| formula | symmetry | system | theory | remark | result |
|---|---|---|---|---|---|
| monoclinic Ca$_5$P$_8$ | C2/m | biaxially strained by +2% in the (001) plane | DFT-PBEsol | - | hole mass (harmonic mean over directions) 0.635 m_e; energy relative to the unstrained cell 6.133 meV/atom; mean in-plane stress, positive in tension 2.266 GPa |
| orthorhombic Be$_2$S$_2$SeZn | Cmc2$_1$ | - | DFT-r2SCAN | - | hole mass (harmonic mean over directions) 0.490 m_e |
| orthorhombic Hg$_2$MgS$_2$Se | Cmc2$_1$ | - | SOGGA11 | - | hole mass (harmonic mean over directions) 0.510 m_e |
| moganite (O$_2$Si) | - | uniaxially strained by +3% along [100], zero transverse strain | MGGAC | doubtful | hole mass (harmonic mean over directions) 3.602 m_e |
| trigonal Ba$_3$CaHf$_2$Se$_8$ | P$\bar{3}$m1 | - | DFT-r2SCAN | - | hole mass (harmonic mean over directions) 0.756 m_e |
| tetragonal GaLiSe$_2$ | P$\bar{4}$m2 | - | DFT-PBEsol | doubtful | hole mass (harmonic mean over directions) 0.438 m_e |
| triclinic CaO$_{10}$SrTi$_4$ | P1 | biaxially strained by -2% in the (100) plane | DFT-PBEsol | doubtful | hole mass (harmonic mean over directions) 2.995 m_e |
| As2S2Se | R3m | -0.5% biaxial strain in the (0001) plane | PBEsol+D3 | - | hole mass (harmonic mean over directions) 0.435 m_e |
| CsIBr6 | C2/m | - | DFT-PBEsol | - | hole mass (harmonic mean over directions) 0.346 m_e; shear modulus (Hill average) 4.63 GPa; Young's modulus (Hill average) 11.79 GPa; energy relative to the P-1 structure 47.02 meV/atom; Poisson's ratio (Hill average) 0.274 |
| Mg2Zn4SeTe5 | P3m1 | - | DFT (LDA) | - | hole mass (harmonic mean over directions) 0.250 m_e |
| rhombohedral BiFeIn$_2$O$_6$ | R3 | - | r2SCAN+rVV10 | not the ground state | hole mass (harmonic mean over directions) 2.162 m_e; largest spin moment on one atom 4.030 μB |
| trigonal Se$_2$Te$_4$W$_3$ | P3m1 | ε_[1$\bar{1}$00] = -1.6%, uniaxial | DFT (LDA) | - | hole mass (harmonic mean over directions) 0.676 m_e |